First-principles data

crystal & space group & functional & hole effective mass mh* harmonically averaged over directions [m₀] \\
\hline
Al₂InAs₃ & I4̄m2 & SCAN & 0.200 \\